1. CrV12 [R-3m, No. 166]: r2SCAN meta-GGA average spin moment per Cr atom including induced moments 0.29 μB